DFT results

Crystal	Case	Functional	Remark	log10(reaction probability per collision from the gas) at 300 °C, site blocking by the layer ignored
surface reaction HCOOH_ads → CHOH_ads + O_ads on Ru(10-15) with 5.9 × 10¹⁴ cm⁻² of preadsorbed C2H5	1.35 nm² cell	harmonic transition-state theory on RPBE//rev-vdW-DF2	the layer has a lower arrangement that the search missed; the layer rearranges into a higher form than its reference, and a lower one may exist; the search may have missed a lower arrangement of the layer	-22.8
CH3CH2I(a) → CH3CHI(a) + H(a) on the Rh(111) surface with a preadsorbed fluorine density of 9.9 atoms/nm²	1.01 nm² cell	harmonic transition-state theory on RPBE//rev-vdW-DF2	any barrier to entering the layer is left out	-10.0